Within PBEsol, with independent particles, V12AuGa3 (Pmmm, #47) (gap: HSE06, wavelength: 193, period: 100, width: 30, height: 150) is found to have a film refractive index at 193 nm of 1.39 and a 193 nm k value of the film of 2.33.
Within r²SCAN, with independent particles, MgMn2O4 (I41/amd, #141) (gap: own, wavelength: 193, period: 100, width: 30, height: 150) is found to have a film refractive index at 193 nm of 2.01 and a 193 nm k value of the film of 1.07.
Within r²SCAN, with independent particles, Pt2Sn3 (P63/mmc, #194) (gap: HSE06, wavelength: 193, period: 100, width: 30, height: 150) is found to have a film refractive index at 193 nm of 1.41 and a 193 nm k value of the film of 2.09.
rock-salt HfC (gap: HSE06, wavelength: 193, period: 100, width: 30, height: 150) was studied in PBEsol, with independent particles, where its film refractive index at 193 nm equals 2.13 and its 193 nm k value of the film equals 1.76.
CuHg3Se4 (I-42m, #121) (gap: HSE06, wavelength: 193, period: 100, width: 30, height: 150) was studied in PBEsol, with independent particles, where its film refractive index at 193 nm equals 2.05 and its 193 nm k value of the film equals 1.62.
spinel Sn3N4 (Fd-3m, #227) (gap: G0W0, wavelength: 193, period: 100, width: 30, height: 150) was studied in r²SCAN+rVV10 with the gap of G0W0 from r²SCAN, with independent particles, where its film refractive index at 193 nm equals 2.87 and its 193 nm k value of the film equals 0.98.
Within r²SCAN, with independent particles, CaAuBi (F-43m) (gap: HSE06, wavelength: 193, period: 100, width: 30, height: 150) is found to have a film refractive index at 193 nm of 1.21 and a 193 nm k value of the film of 2.24.
Within r²SCAN+rVV10, with independent particles, In4GeSb2Te (I-42m, #121) (gap: own, wavelength: 193, period: 100, width: 30, height: 150) is found to have a film refractive index at 193 nm of 0.85 and a 193 nm k value of the film of 2.09.
Within PBEsol, with independent particles, La2In (P63/mmc, #194) (gap: HSE06, wavelength: 193, period: 100, width: 30, height: 150) is found to have a film refractive index at 193 nm of 0.94 and a 193 nm k value of the film of 1.96.
Within r²SCAN+rVV10, with independent particles, USe2Br2 (P-1) (gap: own, wavelength: 193, period: 100, width: 30, height: 150) is found to have a film refractive index at 193 nm of 2.00 and a 193 nm k value of the film of 1.36.
Within r²SCAN+rVV10, with independent particles, In2GaAs3 (I-4m2, #119) (gap: own, wavelength: 193, period: 100, width: 30, height: 150) is found to have a film refractive index at 193 nm of 1.25 and a 193 nm k value of the film of 2.52.
Within PBEsol, with independent particles, LaPd2Ga3 (P6/mmm) (gap: HSE06, wavelength: 193, period: 100, width: 30, height: 150) is found to have a film refractive index at 193 nm of 1.50 and a 193 nm k value of the film of 2.27.
TmMn2O5 (Pbam, #55) (gap: HSE06, wavelength: 193, period: 100, width: 30, height: 100) was studied in r²SCAN with the gap of HSE06, with independent particles, where its film refractive index at 193 nm equals 2.27 and its 193 nm k value of the film equals 1.26.
Rb3GdBr6 (C2/c, #15) (gap: HSE06, wavelength: 193, period: 100, width: 30, height: 150) was studied in r²SCAN with the gap of HSE06, with independent particles, where its film refractive index at 193 nm equals 2.10 and its 193 nm k value of the film equals 0.05.
Al5Se8 (F-43m, #216) (gap: HSE06, wavelength: 193, period: 100, width: 30, height: 300) was studied in r²SCAN+rVV10, with independent particles, where its film refractive index at 193 nm equals 2.57 and its 193 nm k value of the film equals 2.31.
Within r²SCAN with the gap of G0W0 from r²SCAN, with independent particles, SrScSi4N7 (P63mc, #186) (gap: G0W0, wavelength: 193, period: 100, width: 30, height: 150) is found to have a film refractive index at 193 nm of 2.61 and a 193 nm k value of the film of 0.58.
TiVN2 (R-3m, #166) (gap: HSE06, wavelength: 193, period: 100, width: 30, height: 150) was studied in r²SCAN, with independent particles, where its film refractive index at 193 nm equals 2.27 and its 193 nm k value of the film equals 1.91.
Within r²SCAN, with independent particles, Cs2VCl6 (Fm-3m, #225) (gap: own, wavelength: 193, period: 100, width: 30, height: 150) is found to have a film refractive index at 193 nm of 1.36 and a 193 nm k value of the film of 0.67.
Within PBEsol, with independent particles, LaAuCd (P-62m) (gap: HSE06, wavelength: 193, period: 100, width: 30, height: 150) is found to have a film refractive index at 193 nm of 1.28 and a 193 nm k value of the film of 1.84.
Within r²SCAN+U with the gap of VASP's G0W0 from r²SCAN, with independent particles, Mn3Nb6O11 (P-3m1) (gap: G0W0, wavelength: 193, period: 100, width: 30, height: 150) is found to have a film refractive index at 193 nm of 2.03 and a 193 nm k value of the film of 1.19.
Ti2VO5 (C2/c, #15) (gap: HSE06, wavelength: 193, period: 100, width: 30, height: 300) was studied in r²SCAN+U with the gap of HSE06, with independent particles, where its film refractive index at 193 nm equals 2.19 and its 193 nm k value of the film equals 1.17.
Within r²SCAN with the gap of VASP's r²SCAN, with independent particles, Ho6OsO12 (R-3, #148) (gap: own, wavelength: 193, period: 100, width: 30, height: 150) is found to have a film refractive index at 193 nm of 2.60 and a 193 nm k value of the film of 0.45.
Ti4GaSn (P-6m2, #187) (gap: HSE06, wavelength: 193, period: 100, width: 30, height: 150) was studied in PBEsol, with independent particles, where its film refractive index at 193 nm equals 1.80 and its 193 nm k value of the film equals 2.39.
GeSb4Se7 (P-3m1, #164) (gap: HSE06, wavelength: 193, period: 100, width: 30, height: 150) was studied in r²SCAN+rVV10 with the gap of HSE06, with independent particles, where its film refractive index at 193 nm equals 0.94 and its 193 nm k value of the film equals 1.59.